Calculated properties

Q: What does r2SCAN+rVV10 give for Cs5USe5 [C2/m]?
A: The cell volume per atom is 39.2 Å^3/atom.

Task: estimate the r2SCAN+rVV10 result for Fr$_3$OI [P6$_3$/mmc, #194].
Answer: cell volume per atom 41.3 Å^3/atom

Q: What does r²SCAN give for Pd$_2$LaSr [P2$_1$/m, #11]?
A: The cell volume per atom is 26.6 Å^3/atom.

Q: What does r2SCAN+U give for LiVHP$_2$O$_8$ [P2$_1$, #4]?
A: The cell volume per atom is 10.4 Å^3/atom.

Task: estimate the r2SCAN+rVV10 result for YLaC [Pmmn, #59].
Answer: cell volume per atom 25.4 Å^3/atom

Q: What does r²SCAN give for Pd$_2$BiF$_{11}$ [I4/mcm, #140]?
A: The cell volume per atom is 14.1 Å^3/atom.

Task: estimate the r²SCAN result for Ru$_2$CaSi$_2$ [Fddd, #70].
Answer: cell volume per atom 18.3 Å^3/atom

Q: What does r²SCAN give for K2ZnPH [P2_1/m]?
A: The cell volume per atom is 24.3 Å^3/atom.

Task: estimate the r²SCAN result for InIrTi$_2$ [P4/mmm, #123].
Answer: cell volume per atom 17.1 Å^3/atom

Task: estimate the r²SCAN result for ErNi2Ge2 [I4/mmm].
Answer: cell volume per atom 15.6 Å^3/atom

Q: What does r²SCAN give for ZnPd$_2$Si [Cmcm, #63]?
A: The cell volume per atom is 14.2 Å^3/atom.

Q: What does r2SCAN+U give for MnCdO$_3$ [R$\bar{3}$, #148]?
A: The cell volume per atom is 11.3 Å^3/atom.